Simulation summary

formula	space group	system	functional	remark	result
CC(O)CHCO(ads) → OCCHCO(ads) + C(ads) on Rh(100)	-	-	optB88-vdW//rev-vdW-DF2	not checked against measurements	reaction energy at infinite separation of the adsorbed species -0.52 eV
ZrSi2	Cmcm	N_i-Va_Si complex, vacancy on the 4c Si site whose nearest neighbor is Si at 2.39 Å, in a hole beside the vacant site	RPBE	not checked against measurements	formation energy relative to that of off-center N on Si's site, at the 4c Si site whose nearest neighbor is Si at 2.39 Å -0.12 eV; ΔEf relative to the most stable N site (Zr-rich limit set by E_f = 0 for a native defect) 0.00 eV; ΔEf relative to the most stable N site (Si-rich limit set by E_f = 0 for a native defect) 1.99 eV; relative formation energy of N (most stable site = 0) at chemical potentials midway between the two limits 0.00 eV
clean (100)-oriented TiN surface	-	W atom (bonded to 5 Cl, and to N of the surface) of intact adsorbed WCl5, coverage 0.86 × 10¹⁴ cm⁻²	r²SCAN ΔSCF on r²SCAN+rVV10 geometries	its lab check passed, but had no case like this; its calibration, in a metal, may not carry over; about the mean of a spin-split line; less sure for a transition metal in a compound	binding energy of the W 4f7/2 photoemission line (zero at the Fermi level, calibrated using one measured line) 32.18 eV
hexagonal La2O3	P-3m1	F_O-Hf_La complex, ground-state configuration in each charge state	r2SCAN meta-GGA	not checked against measurements	lowest principal value of the force dipole tensor at defect charge q = +2, Fermi level at the top of the valence band (positive when it dilates the crystal) -9.1 eV; elastic dipole tensor, middle principal component, q = +2, EF at VBM, positive if the defect expands the lattice -6.7 eV; largest elastic dipole eigenvalue at charge +2, Fermi energy at the valence-band maximum (positive if the lattice expands) -1.6 eV
Q³ α-cristobalite SiO2(101) surface (4.9 SiOH nm⁻²)	-	gain peak (mostly the O-H stretch of hydrogen-bonded OH bonded to Si) in the infrared difference spectrum (after less before, reacting groups only, field normal to the surface, 20 cm-1 line width) of the step O-Ru(C5H5)* + H2O → O-Ru(OH)* + CpH (earlier: RuCp2 binds at O-H and loses Cp as CpH), in-plane cell area of 1.6 nm²	r²SCAN+rVV10	not checked against measurements; the product may have lower forms	IR intensity increase ΔI per cell, as one line of the same peak height 73 km/mol
GaN	-	B_Ga-Li_i complex, charge +1, atom: B with 4 N at 1.58 to 1.78 Å and 1 Li at 2.11 Å, part of the defect	HSE06 ΔSCF on r²SCAN geometries	such values missed their lab check, which had only other elements	B 1s XPS chemical shift vs. B on the Ga site (q = 0) 0.61 eV
BN	F-43m	C on B's site next to C on B's site, charge -1, spin 1/2, about C1 symmetry, nucleus: B with 4 N at 1.55 to 1.61 Å, 2.65 Å from the atom with the most spin	HSE06 hybrid DFT	this charge is never the stable one; in a test radical the isotropic part was over 25% off the all-electron value	a_iso(¹¹B) 17.9 MHz; axial part b of the boron-11 hyperfine tensor (where A∥ = a + 2b) 1.94 MHz
SiCl4 adsorbed on the Cl-precovered (6.8 nm⁻²), Co/Si-terminated CoSi(100) surface	-	in-plane cell area 1.17 nm²	optB88-vdW//rev-vdW-DF2	the same calculation in rev-vdW-DF2 missed its lab check on clean surfaces	adsorbate binding energy (negative = attractive) -0.51 eV
amorphous Ga-Zn oxide (Ga:Zn = 1:2)	-	mean spectrum of 8 random O atoms, defect-free, quenched sample 6, 1 eV broadening, energy scale calibrated to ZnO's measured peak	LAK with a full core hole on r²SCAN geometries	such values missed their lab check; a learned potential made the glass	O K-edge onset energy (σ = 0.25 Mb) 532.27 eV; E_centroid (O K-edge XAS, 528–548 eV) 538.55 eV; energy of the absorption maximum in the single-peaked O K-edge spectrum 535.0 eV
Al3Ru2	I4/mmm	boron trapped by the aluminum vacancy, B at V_Al, lowest-energy of the inequivalent Al sites, CN = 4 Ru + 1 Al, E_f of V_Al included, μ_B from α-rhombohedral B, μ_Al from pure Al	RPBE on rescaled r²SCAN geometries	not checked against measurements	heat of solution without zero-point correction 1.15 eV
cation–anion co-doped tetragonal ZrO2 (P42/nmc) with Y on 6.25% of cation sites and Cl on 3.12% of anion sites	-	stress-free, Zr30Y2O62Cl2 SQS supercell, one configuration	DFT (PBEsol)	the same calculation in r2SCAN+rVV10 missed its lab check; the tetragonal cell is distorted, and is tetragonal only on average; linear only in small fields	direction-averaged clamped-strain static permittivity 59.9; smallest principal static relative permittivity, strain-clamped 21.0; middle principal static relative permittivity at fixed strain 63.2; ε_max^S (static, largest principal value) 95.7
TiB2	P6/mmm	Pt_B center	r2SCAN meta-GGA	-	QTAIM atomic charge q(Pt) -1.83 e; Pt site moment, m(Pt) 0 Bohr magnetons; relaxation volume 18.5 Å³; d_min(Pt-B) 1.98 Å; d_min(Pt-Ti) 2.50 Å
surface reaction SiH3Cl_ad → SiH2Cl_ad + H_ad on Si-terminated CoSi2(111) in the presence of 5.4 coadsorbed Co per nm²	-	in-plane cell area 1.12 nm²	r²SCAN+rVV10//rev-vdW-DF2	the same calculation in rev-vdW-DF2 missed its lab check on clean surfaces' barriers; may include the slab's own magnetism; DFT didn't follow the whole path	reverse Ea relative to isolated adsorbed products 0.56 eV; Ea,app (from the gas-phase reactant) -2.40 eV
aqueous oxidation of the Si-Si bond of SiH-Si at a corner of a ten-atom cage cut from silicon and capped with H, as on a (111) face (a cluster model of silicon) by H2SO5	-	microsolvated by 3 additional waters, 1 M etchant with its components preassociated, oxidation in a single step	ωB97M-V/SMD//B3LYP-D4	this method missed its lab check	activation free energy at 25 °C (largest rise from the reactants or any earlier minimum) 141.9 kJ mol⁻¹; log10 k (Eyring, per bond, k in s⁻¹, 25 °C, 1 M preassociated etchant) -12.1
GaAs(110) surface bearing one OH per topmost Ga and one H per topmost As plus adsorbed atomic nitrogen	-	coverage of 0.74 × 10¹⁴ cm⁻²	RPBE-D3//r²SCAN+rVV10	not checked against measurements; the surface is metastable, as it has a lower form; at best metastable, as a reacted form is lower in r2SCAN+rVV10; a bond of the surface opens	electronic adsorption energy ΔE_ads, exothermic negative -3.28 eV; adsorption energy relative to ½ N2 1.78 eV
the gas-phase ligand exchange Ni(Me-amd)2 + AlH3 → NiH(Me-amd) + AlH2(Me-amd)	-	Me-amd: N,N'-dimethylacetamidinate	PBE0-D3(BJ)//ωB97X-D3(BJ)	not checked against measurements	H(products) − H(reactants) at 298 K -62.4 kJ mol⁻¹